Within r²SCAN, the (10-11) facet of Sc2RuZn3 [R-3m] (terminated by half a plane of Zn over Sc) is found to have an azimuthally averaged tensile surface stress of 1.8 N/m.